First-principles data

DFT-PBEsol predicts that orthorhombic AlGaNSb in Pmm2 has a total density of states (TDOS) at EF of 0.312 states/eV per atom and a ⟨vF⟩ of 7.708 10⁵ m/s.

DFT-r2SCAN gives ZrVCN in P4/mmm (remark: doubtful) a volume per atom of 11.0 Å3/atom.

RPBE gives Cs2HfVBr6 in P-3m1 (remark: doubtful) an E_f of -1.54 eV atom⁻¹.

PBE+U gives orthorhombic F₅KMn in Cmce a lattice parameter a of 11.41 angstrom, a unit-cell edge length b of 9.016 angstrom and a c of 9.169 angstrom.

PW91 predicts that rhombohedral CoPd in R3̄m has an average DOS within approximately ±0.2 eV of the Fermi level of 1.179 states/eV per atom, a ⟨vF⟩ of 3.334 10⁵ m/s, a spin polarization near the Fermi level of -76.30 %, a maximum atom-resolved spin moment of 1.881 μB and a relative total energy (P6̄m2 phase taken as zero) of 4.71 meV per atom. As measured, CoPd (phase not stated) has an ordered moment of 2 μB (for Co, neutron diffraction).

PBE+U gives orthorhombic Ba₃Cr₂O₇ in Cmce a lattice parameter a of 21.12 angstrom, a unit-cell edge length b of 5.667 angstrom and a c of 5.668 angstrom.

DFT-PBE gives orthorhombic OP₂Si₂ in Cmc2₁ a volume per atom of 19.0 Å3/atom.

DFT-PBE predicts that orthorhombic ordered W₀.₅Mo₀.₅Ge₀.₅Si₁.₅ in Amm2 ((100) plane strained biaxially by +1%) (remark: doubtful) has an average DOS within approximately ±0.2 eV of the Fermi level of 0.119 states/eV per atom.